DFT results

Task: estimate the PBEsol ΔSCF on r²SCAN+rVV10 geometries result for a C atom (bonded to 3 H and N; one of 6 alike) of intact adsorbed Ga(NMe2)3 on hydroxyl-covered (0001) face of alpha-Al2O3 bearing 15.3 bridged OH groups per square nanometre (coverage 0.73 per nm²) (remark: its lab check passed, but had no case like this).
Answer: E_B(C 1s) (adsorbate-free surface E_vac = 0, calibrated to one experimental line) 289.76 eV

Task: estimate the r²SCAN ΔSCF on r²SCAN+rVV10 geometries result for a C atom (bonded to 2 H, O and C) of intact adsorbed EtOH on hydroxylated monoclinic (-111) HfO2 with surface densities of 2.3 × 10¹⁴ cm⁻² terminal OH, 2.3 × 10¹⁴ cm⁻² bridging OH and 2.3 × 10¹⁴ cm⁻² H2O (coverage 0.76 per nm²) (remark: its lab check passed, but had no case like this).
Answer: E_B(C 1s) (adsorbate-free surface E_vac = 0, calibrated to one experimental line) 291.96 eV

Q: What does PBEsol ΔSCF on r²SCAN+rVV10 geometries give for a C atom (in a molecule with no bond to the surface; bonded to 3 H and C; one of 2 alike) of intact adsorbed Ru(EtCp)2 on amorphous Si3N4 with NH2 and NH surface densities of 4.3 and 4.3 nm⁻², respectively (coverage 0.86 per nm²) (remark: its lab check passed, but had no case like this; one small patch, and a learned potential made the glass; the surface is metastable, as it has a lower form)?
A: The E_B(C 1s) (adsorbate-free surface E_vac = 0, calibrated to one experimental line) is 289.11 eV.

Task: estimate the r²SCAN ΔSCF on r²SCAN+rVV10 geometries result for a C atom (bonded to O and 2 C) of intact adsorbed hexafluoroacetylacetone (enol) on bare GaN(10-10) (coverage 1.01 per nm²) (remark: its lab check passed, but had no case like this; at best metastable, as a reacted form is lower; less sure, as electrons probably drifted into a level that the hole pulls down).
Answer: E_B(C 1s) (adsorbate-free surface E_vac = 0, calibrated to one experimental line) 292.06 eV

Task: estimate the HSE06 ΔSCF on r²SCAN+rVV10 geometries result for a C atom (in C6H17HfN2O; bonded to 3 H and C; one of 2 alike) of the adsorbed product of the step O-Hf(NEtMe)3* + H2O → O-Hf(NEtMe)2(OH)* + HNEtMe (earlier: Hf(NEtMe)4 binds at O-H and loses NEtMe as HNEtMe) on hydroxylated m-ZrO2(-111) at a bridging OH coverage of 4.5 nm⁻² (coverage 0.75 per nm²) (remark: its lab check passed, but had no case like this; the product may have lower forms).
Answer: E_B(C 1s) (adsorbate-free surface E_vac = 0, calibrated to one experimental line) 289.30 eV

Task: estimate the r²SCAN ΔSCF on r²SCAN+rVV10 geometries result for a C atom (in C4H10AlO; bonded to 3 H and C; one of 2 alike) of the adsorbed product of the step AlMe2(OiPr) → AlMe(OiPr)* + Me* on bare (110)-oriented tungsten surface (coverage 0.88 per nm²) (remark: its lab check passed, but had no case like this; the product may have lower forms).
Answer: C 1s binding energy (referenced to the Fermi level, calibrated to one measured line) 284.96 eV

Task: estimate the PBEsol ΔSCF on r²SCAN+rVV10 geometries result for a C atom (bonded to 2 C, and to 2 Rh of the surface) of intact adsorbed dicobalt hexacarbonyl tert-butylacetylene on bare (111)-oriented rhodium surface (coverage 1.01 per nm²) (remark: its lab check passed, but had no case like this; partly dissociated, with a bond stretched by over 18%; at best metastable, as a reacted form is lower).
Answer: C 1s binding energy (referenced to the Fermi level, calibrated to one measured line) 283.89 eV

Task: estimate the r²SCAN ΔSCF on r²SCAN+rVV10 geometries result for a C atom (in C10H24N3W; bonded to N and 3 C; one of 2 alike) of reacted W(NtBu)2(NMe2)2 (split into C10H24N3W (on Mo) and C2H6N (on Mo)) on bare (110)-oriented molybdenum surface (coverage 0.65 per nm²) (remark: its lab check passed, but had no case like this; other products may be lower).
Answer: C 1s binding energy (referenced to the Fermi level, calibrated to one measured line) 286.14 eV